When InGaAl₂P₄ (space group P-42m) (-2.4% uniaxial strain along [001]) is calculated with DFT-PBE, the volume is 22 Å³ per atom.